{"compound": "aqueous [Au(SO4)(H2O)]⁻", "system": "linear, singlet, ligand bound by 1 sulfuryl O; ligand, in any protonation state: sulfate", "method": "B3LYP-D4/C-PCM with 12 explicit outer waters", "mean bond length from Au to the ligand's sulfuryl O [Å]": 2.053, "mean gold–oxygen distance for inner-sphere water ligands [Å]": 2.057, "no. of H-bonds donated to outer H₂O": 2, "hydrogen-bond number NHB (donor: outer waters, acceptor: solute)": 9}